When NbSe2Cl2 (P-1) is calculated with TASK (remark: doubtful), the electron band mass is 1.52 m0.
When Hf4AuSnN2 (P-6m2) is calculated with r²SCAN, the density of electronic states g(E) within roughly 0.2 eV on either side of the Fermi level is 0.349 states/eV per atom.
When the (110) surface plane of Hf5MoFe4 (P4/mmm) (6.6 Å slab) is calculated with HSE06, the calculated energy gap is 0.00 eV.
When the (10-10) surface of Ti2Ni3Cu3 (R32) (5.9 Å film) is calculated with HSE06, the calculated energy gap is 0.00 eV.